Simulation summary

| formula | system | functional | remark | Ni 2p3/2 core-level shift with respect to the substrate line [eV] |
|---|---|---|---|---|
| clean NiSi(010) (Pnma setting, b the shortest axis) | surface Ni atom (bonded to 3 Si, and to N of the adsorbate; 0.2 Å above the adsorbate-free surface's top heavy atom) beside reacted NF3 (split into N (on Ni and Si) and 3 × F (on Si)), adsorbate coverage of 0.89 per nm² | PBEsol ΔSCF on r2SCAN+rVV10 geometries | its lab check passed, but had no case like this; the thin slab distorts; the surface is metastable, as it has a lower form; other products may be lower | -1.09 |